We ran PBEsol ΔSCF on HSE06 geometries on a Si atom (bonded to 1 O at 1.64 Å, 2 C at 1.90 to 1.98 Å and 1 Si at 2.40 Å; 1.9 Å from the defect's centre; 0.6 Å into the 4H-SiC from the interface at the Si face (0001) of 4H-SiC) at a C vacancy (charge -2; 1.3 Å into the 4H-SiC from the interface at the Si face (0001) of 4H-SiC) in a stack of SiO2/4H-SiC structure with polar interfaces (remark: atoms' shifts narrowly missed their lab check; one small model of the interface; the frozen core made Si's shifts 12% too large in test molecules) and found that its Si 2p XPS peak shift toward higher binding energy relative to the mean line inside defect-free 4H-SiC is -1.22 eV, its silicon 2p chemical shift excluding final-state screening, referred to the average photoemission line inside the defect-free SiC (4H polytype) is -1.23 eV and its final-state (FS) part of the silicon 2p photoemission line shift from the interior average of the 4H-SiC in the absence of the defect is 0.01 eV. When a Si atom (bonded to 4 Si at 2.33 to 2.34 Å; 2.6 Å from the defect's centre; 8.9 Å into the Si from the other interface) at interstitial H (charge -1; 9.0 Å into the Si from the interface) in a stack of 1.5% biaxially compressed SiO2/Si(001) is calculated with PBEsol ΔSCF on HSE06 geometries (remark: atoms' shifts narrowly missed their lab check; one small model of the interface; the frozen core made Si's shifts 12% too large in test molecules), the Si 2p core-level shift relative to the same atom in the defect-free structure is -0.50 eV, the initial-state Si 2p binding energy shift relative to the same atom in the defect-free structure is -0.46 eV and the final-state term of ΔE_B(Si 2p) relative to the same atom in the defect-free model is -0.04 eV.